amorphous HfO2 with 6.7 OH groups/nm², surface Hf atom (bonded to 6 O, and to F of the adsorbate; 3.1 Å below the adsorbate-free surface's top heavy atom) beside intact adsorbed SiF4, coverage 0.84 per nm² / r2SCAN+rVV10 (remark: one small patch, and a learned potential made the glass) / shortest Hf–O bond: 2.04 Å / longest Hf–O bond length: 2.23 Å / d(Hf–F_ads): 2.17 Å